First-principles data

When NiAs-type molybdenum mononitride (under uniaxial strain of +1% in the [1-100] direction) is calculated with DFT (PBE), the strain energy Es is 1.335 meV atom⁻¹ and the uniaxial stress σ (positive in tension) is 4.530 GPa. We ran PET-OMat-S (machine-learned potential) on Co2Zr (Fd-3m) (under biaxial strain of +1.5% in the (001) plane, other dimensions fixed) and found that its strain energy Es is 6.270 meV atom⁻¹ and its mean in-plane stress (negative in compression) is 4.635 GPa.